DFT results

With HSE06 on r2SCAN geometries, we obtain for a Ga atom (bonded to 3 O and 1 H; to 4 O without the defect; 1.80 Å from the defect) at an O vacancy holding one H (charge +1; as H on metal; the missing O was bonded to 2 Ga and 1 Zn; nearest metals Ga at 1.8 Å, Ga at 1.9 Å, Zn at 2.6 Å, Zn at 3.0 Å and Zn at 3.2 Å) in InGaZnO4 in a low-density amorphous state at 5.24 g/cm³ (remark: such values missed their lab check; a learned potential made the glass) a quadrupole coupling C_Q of ⁷¹Ga of 35.7 MHz.